DFT results

crystal; space group; system; theory; remark; result
wurtzite BeO; P63mc; vanadium (V, which isn't a vacancy) on Be's site; r²SCAN; may be far off, from a poor partition; Bader charge on V for defect charge state q = -3 0.47 e
nitrogen atom adsorbed on the (111) surface of molybdenum; -; 1.9 nitrogen atoms per square nanometre, energetically most favourable site; r2SCAN+rVV10 on rescaled rev-vdW-DF2 geometries; the same calculation in rev-vdW-DF2 missed its lab check on pure metals; adsorption energy of N relative to gas-phase NH3 − 3/2 H2 (negative = exothermic) -0.62 eV
amorphous In-Ga oxide (In:Ga = 1:1); -; "O atom (bonded to 2 In and 1 Ga; 2.63 Å from the defect) at an O vacancy (charge 0; the missing O was bonded to 1 In and 2 Ga; nearest metals Ga at 1.6 Å, In at 2.2 Å, Ga at 3.1 Å, Ga at 3.7 Å and In at 3.8 Å)"; r²SCAN; "such values missed their lab check; a learned potential made the glass; the sign means little, as η is near 1"; "¹⁷O quadrupolar coupling constant C_Q 4.59 MHz; electric field gradient asymmetry parameter 0.98"
antipolar orthorhombic (Pbca) Hf0.5Zr0.5O2 with C on 12.5% of the cation sites; -; stress-free, one quasi-random Hf14Zr14C4O64 cell; r2SCAN+rVV10; -; "effective coordination number of C 3.0; average bond length of C 1.286 angstrom; effective coordination number of Hf 6.4; average bond length of Hf 2.119 angstrom; effective coordination number of Zr 6.3; average bond length of Zr 2.129 angstrom"
beta-ZrF4 (-111); -; reaction Zr* + F* + HCOOH(g) → Zr(HCOO)* + HF(g) at a top Zr atom (originally bonded to 6 F), periodic surface cell, 1.80 nm² in area; ωB97M-V//r2SCAN+rVV10; not checked against measurements; reaction energy of the ligand uptake step 0.07 eV
isolated neutral N–Kr diatomic system; -; lowest state found, referenced to the free atoms; scalar-relativistic LDA; not checked against measurements; "interaction energy at a separation of 2.6 Å 0.023 eV; interaction energy at a separation of 2.8 Å -0.042 eV; interaction energy at a separation of 3 Å -0.059 eV; interaction energy at a separation of 3.25 Å -0.054 eV"
zinc-blende SiGe; F-43m; germanium monovacancy paired with fluorine at an interstitial site, ordered alloy, lowest-energy configuration for each charge state; DD-r2SCAN; "the spin is unsure; not checked against measurements"; "lowest principal elastic dipole moment at charge -1 and EF = Ev (positive sign: defect expands the lattice) -4.6 eV; P2 (principal elastic dipole components ordered P1 ≤ P2 ≤ P3, positive = expansive), q = -1, EF = E_VBM -4.4 eV; P1 in the -1 charge state for EF = Ev (elastic dipole principal values ordered P1 ≥ P2 ≥ P3, positive for dilatation of the crystal) 5.8 eV"
HfO2; Pca21; vacancy of Hf, net spin 0 μB at charge 0 and 1 μB at charge -1; HSE; "the same atoms are lower as another defect; a lower electronic state was found; such values missed their lab check"; "Franck–Condon relaxation energy in charge state 0 after a vertical transition from charge state -1 2.41 eV; Franck–Condon relaxation energy in charge state -1 after a vertical transition from charge state 0 4.17 eV"
clean TiN (100) facet; -; "reaction MoCl5 → MoCl4* + Cl* at a full inhibitor layer of pivalic acid (bound by tBuCOOH → C5H9O2* + ½ H2; 3.9 per nm²), less one molecule per cell,, 1.78 nm² of surface per supercell"; optB88-vdW//r2SCAN+rVV10; "not checked against measurements; the adsorbed precursor is ionized, so this holds only at about one per cell"; energy barrier with respect to the adsorbed state 0.59 eV
sinoite (disilicon dinitride oxide); -; silicon-site tin, most stable configuration of each charge state; HSE; "a doubtful state; not checked against measurements"; "Ω_rel for q = -2 with EF at the valence-band maximum 17.1 Å3; relaxation volume ΔV_rel of the -2 charge state, Fermi energy at the conduction band edge -1.4 Å3; change in formation energy per unit tensile biaxial strain in the (001) plane for charge state -2 with the Fermi level at the valence band maximum -232 meV/%; ∂E_form/∂ε for [100] uniaxial loading with free lateral relaxation, tensile strain positive, charge -2, Fermi energy at the VBM -110 meV/%"
unsupported (100) nanosheet comprising 8 cationic layers of t-Hf0.5Zr0.5O2 (P42/nmc); -; indexed using lattice parameters 3.6, 3.6 and 5.2 Å, Hf planes alternating with Zr planes, 3 O-to-NH exchange(s) per 37 Å² on each of the two surfaces; r2SCAN on r2SCAN+rVV10 geometries; "not checked against measurements; it may have no barrier to the lower form; sensitive to the arrangement of H; only metastable"; absolute electrostatic potential energy difference between the vacuum regions on either side of the slab 0.00 eV
amorphous In-Ga-Zn oxide (In:Ga:Zn = 4:2:3); -; "In atom (neighbours O at 2.09, 2.18, 2.22, 2.27 and 2.43 Å; H at 1.80 Å; nearest metal In at 3.08 Å; 1.8 Å from the defect) at an O vacancy holding two H (charge +2; as one H on metal and a hydroxyl; the missing O was bonded to 3 In; nearest metals In at 2.1 Å, In at 2.5 Å, Zn at 2.8 Å, In at 2.9 Å and Zn at 3.4 Å)"; r2SCAN ΔSCF; "not checked against measurements; a learned potential made the glass; without the cell's charged background, about 0.2 eV higher per unit of positive charge"; ΔBE(In 3d) relative to the In mean in the defect-free film 0.08 eV
a-SiO2 (4.1 OH/nm²); -; "reaction [C4H7O2]* + Ru(EtCp)2 → EtCp* + [C4H7O2]Ru(EtCp) (Ru(EtCp)2 = bis(ethylcyclopentadienyl)ruthenium) at a full inhibitor layer of butanoic acid (bound by nPrCOOH + OH* → C4H7O2* + H2O; 3.4 per nm²), less one molecule per cell,, surface cell area 1.45 nm², p = 10 Pa"; transition-state theory on r2SCAN+rVV10; "not checked against measurements; from a constrained structure, not a true saddle; one patch of a glass that a learned potential made; the slab has a lower form; with estimated vibrations"; "log10 of the pre-exponential factor for the reaction from the adsorbed state in s⁻¹ at 250 °C 11.1; log10(k/s⁻¹) from the adsorbed state at 250 °C -27.9"
Rh(110) with one Rh atom 5.2 Å below the surface replaced by Cu; -; -; rev-vdW-DF2; this method missed its lab check on pure metals; energy to replace one rhodium atom with copper using the elemental solids as reservoirs 0.30 eV
addition WO2Cl2(g) + H2(g) → W(OH)2Cl2(g); -; -; transition-state theory with Eckart tunneling on CCSD(T)//ωB97X-D3(BJ); "not checked against measurements; needs a change of spin, so may be far slower; may be far slower at low pressure; a path in another spin may be far faster; strong spin-orbit coupling is left out; its basis overbinds saddles with such heavy atoms, so the barrier is probably too low"; "log10 of the high-pressure rate constant k∞ (cm³ molecule⁻¹ s⁻¹) on the singlet potential energy surface at T = 100 °C -45.5; log10 of the high-pressure rate constant k∞ (cm³ molecule⁻¹ s⁻¹) on the singlet potential energy surface at T = 200 °C -39.2; log10 of the high-pressure rate constant k∞ (cm³ molecule⁻¹ s⁻¹) on the singlet potential energy surface at T = 300 °C -34.8; log10 of the high-pressure rate constant k∞ (cm³ molecule⁻¹ s⁻¹) on the singlet potential energy surface at T = 400 °C -31.6"
GaF3(01-12) with one added GaF3 unit; -; reaction Ga* + 3 F* + HCl(g) → GaF2Cl(g) + HF(g) at the added Ga atom (originally bonded to 6 F), periodic surface cell, 2.01 nm² in area; RPBE//r2SCAN+rVV10; r2SCAN+rVV10 missed its lab check on which materials etch; energy change of the overall reaction per etched atom 0.55 eV
amorphous In-Ga-Zn-O (In:Ga:Zn = 3:2:1); -; "In atom (neighbours O at 2.00, 2.09, 2.15, 2.17 and 2.20 Å; nearest metal Ga at 2.82 Å), defect-free, melt-quenched sample 1"; LAK ΔSCF on r2SCAN geometries; "not checked against measurements; a learned potential made the glass"; ΔBE(In 3d) relative to the In mean in the defect-free film 0.09 eV
clean copper (111) surface; -; ordered monolayer of the thiol C12H10S (R-SH → RS* + ½ H2, R = biphenyl-4-yl), Γ = 5.21 molecules nm⁻², 2/cell; r2SCAN+rVV10 on rev-vdW-DF2 geometries; "this kind of calculation missed its lab check; without the metal adatoms that real thiolates bind; such changes were mostly too negative"; change in work function after coating (Δφ) -1.67 eV
B20 CoSi(001) / 4 atomic planes of rock-salt TiN(001) / B20 CoSi(001) junction; -; written from the bottom layer up, lattice-matched with 1:2:1 surface cells, strains up to 2.4%, close-packed rows misoriented by 23° at the lower interface and 23° at the upper; LDA + Landauer transport; "the same calculation in r2SCAN missed its lab check on sharp joins of pure metals; an idealized interface; sensitive to the cell, as the crystal has few channels; its magnetic state is unsure"; "specific resistance (resistance × area) 220 fΩ m²; average probability of electron reflection 94.2 %; Landauer conductance per unit cross-sectional area 0.004278 ×10¹⁵ S/m²"
doubly charged C5H7NO4 anion in the aqueous phase; -; "singlet; ligand, in any protonation state: L-glutamate"; ωB97M-V/SMD//B3LYP-D4 with no outer waters; -; "IAO-derived charge q on the most negatively charged ligating atom -0.79 e; q_IAO(most positive H) 0.292 e"
B2* on Si-terminated C54-TiSi2(111); -; -; r2SCAN+rVV10//rev-vdW-DF2; the same calculation in rev-vdW-DF2 missed its lab check; formation energy relative to BH3(g) and H2(g) -1.53 eV
InGaZnO4 in a low-density amorphous state at 5.53 g/cm³; -; "In atom (bonded to 5 O; 3.89 Å from the defect) at an O vacancy (charge 0; the missing O was bonded to 1 In, 1 Ga and 1 Zn; nearest metals Ga at 1.5 Å, Zn at 1.7 Å, In at 2.1 Å, Ga at 2.8 Å and Ga at 3.3 Å)"; HSE06 on r2SCAN geometries; "such values missed their lab check, which had only other elements; a learned potential made the glass"; ¹¹⁵In quadrupolar coupling constant C_Q 227 MHz
a bilayer of MoSSe (Se-Mo-S from the bottom) on MoSe2 in AbA BaB stacking; -; sites lettered from the bottom, anions in capitals, strained to a common lattice; optB86b-vdW; not checked against measurements; "potential step ΔV (upper minus lower vacuum) -744.1 mV; rigid-layer shear mode frequency 19.2 1/cm; rigid-layer compressional mode frequency 32.0 1/cm"
formation of [Pb(C3H4N2)(OH)(H2O)2]⁺(aq) from [Pb(C3H4N2)(H2O)4]²⁺(aq) with release of H⁺ and H2O into solution; -; ligand, in any protonation state: pyrazole; PBE0-D3(BJ)/SMD//B3LYP-D4 with no outer waters and a literature proton hydration energy; "the same calculation in ωB97M-V/SMD missed its lab check; the method's mean absolute error on like measurements is 4.1 log units"; acid ionization constant (pK_a) at 25 °C 5.3
parallel bilayer of WS2 on MoS2 midway between AbA BcB and AbA CaC stacking; -; stacking listed bottom to top, anions in uppercase, strained to a common in-plane lattice constant, symmetric dual-gate doping, electronic temperature 300 K, fixed atomic positions; rev-vdW-DF2; not checked against measurements; electronic free energy with respect to AbA BcB stacking under electron doping of 3×10¹³ cm⁻² 15.65 meV per unit cell
H2S adsorbed on fluorinated MgO(111), with 13.1 bridging F per nm²; -; coverage 1.09 per nm², intact; r2SCAN+rVV10; not checked against measurements; E_ads (negative for stable adsorption) -0.14 eV
gaseous Ir(SiH3)(CO); -; name: carbonyl(silyl)iridium; B2GP-PLYP-D3(BJ)//ωB97X-D3(BJ); "not checked against measurements; includes a large, rough spin-orbit shift"; electron affinity (adiabatic) 1.93 eV
GaN(0001), with H on three in four of the top Ga atoms; -; -; r2SCAN ΔSCF on r2SCAN+rVV10 geometries; "its lab check passed, but had no case like this; the slab has an unscreened polarization field"; N 1s core-electron binding energy (CEBE) in the slab interior at ~4 Å depth, referred to vacuum and anchored to one measured line 402.84 eV
amorphous In-Ga-Zn-O (In:Ga:Zn = 2:2:1); -; "In atom (neighbours O at 2.08, 2.18, 2.19 and 2.22 Å; H at 1.76 Å; nearest metal In at 3.30 Å; 1.76 Å from the defect) at interstitial H (charge -1; as H on metal; nearest metals In at 1.8 Å, In at 2.0 Å, Ga at 2.8 Å, In at 3.1 Å and Zn at 3.2 Å)"; r2SCAN ΔSCF; "not checked against measurements; a learned potential made the glass; usually not the lowest form at this charge; without the cell's charged background, about 0.2 eV higher per unit of positive charge"; ΔBE(In 3d) relative to the In mean in the defect-free film 0.03 eV
reaction Sc(Me-amd)Cp2(g) + 2 [AlI3]2(g) + 5 H2(g) → Al3Sc(s) + AlCp(g) + CpH(g) + CH3NCCH2(g) + HCN(g) + 12 HI(g); -; Me-amd: N,N'-dimethylacetamidinate; r2SCAN+rVV10//rev-vdW-DF2; this method missed its lab check, putting depositions too far uphill; "electronic energy change of the reaction, ΔE 21.14 eV; reaction Gibbs energy at 200 °C with all gaseous species at partial pressures of 1 bar 14.50 eV; reaction Gibbs energy at 300 °C with all gaseous species at partial pressures of 1 bar 13.30 eV; reaction Gibbs energy at 400 °C with all gaseous species at partial pressures of 1 bar 12.12 eV"
beta-silicon nitride; -; silicon monovacancy, charge -3, spin 1/2, about Cs symmetry, nucleus: N with 2 Si at 1.62 Å, 3.04 Å from the atom with the most spin, mean of 2 alike; HSE; -; p-orbital spin population in the atom's PAW sphere 0.014 electrons
otherwise H-passivated Si(001)-(2×1) surface; -; "band of the Ge-Si stretch of SiH3 bonded to Ge (mixed with the motion of the slab's own bonds; one mode per cell) at the reacting site after the step SiH3Cl(g) → SiH3* + Cl* (at the two atoms of one dimer (bare Ge and bare Ge)), computational cell 2.4 nm² in area"; GGA-PBEsol; the product may have lower forms; harmonic frequency 342 1/cm